Simulation summary

- Si(100)-(2×1), with one OH and one H on each dimer, and every OH on the same side of the row, band of the bend of OH bonded to Si (mixed with the Si-O stretch of OH bonded to Si; motion of the slab's own bonds; the lower in wavenumber of 2 such; one mode per cell) at the reacting site before the step O-H* + O-MoO2Cl* → (O)2MoO2* + HCl (earlier: MoO2Cl2 binds at O-H and loses Cl as HCl), 1.2 nm² cell: GGA-PBEsol (remark: not checked against measurements; another conformer than in r2SCAN+rVV10; rough, from few k-points) infrared intensity per cell, sum of the two in-plane polarizations 72 km/mol
- Q³ α-cristobalite SiO2(101) surface (4.9 SiOH nm⁻²), band of the Si-O stretch of O bonded to Hf and Si (mixed with the Hf-O stretch of O bonded to Hf and Si; one mode per cell) at the reacting site after the step O-HfCl(OH)2* + H2O → O-Hf(OH)3* + HCl (earlier: HfCl4 binds at O-H and loses Cl as HCl, then H2O replaces the grafted group's Cl with OH, releasing HCl (twice)), computational cell 1.6 nm² in area: rev-vdW-DF2 (remark: the product may have lower forms) mean length of the bonds involved in the stretch 1.621 Å
- beta-Ga2O3 (C2/m, monoclinic), Ca_Ga, Ga site with 6 O ligands, mean bond length 2.00 Å, net spin moment 2 μB when the charge is +1 and 1 μB when it is 0, metastable geometry at charge 0: DD-r2SCAN (remark: such values missed their lab check) vertical emission energy for recombination of a conduction band electron with the defect in charge state +1 2.88 eV, vertical photoionisation energy for electron release from charge state 0 5.51 eV
- hydroxylated α-Al2O3(0001) (15.3 bridging OH/nm²), C atom (in a molecule with no bond to the surface; bonded to 2 N) of intact adsorbed 1,3-dimethylimidazol-2-ylidene, coverage 0.73 × 10¹⁴ cm⁻²: PBEsol ΔSCF on r2SCAN+rVV10 geometries C 1s BE (vs. E_vac of the adsorbate-free surface, one-point calibration to experiment) 289.94 eV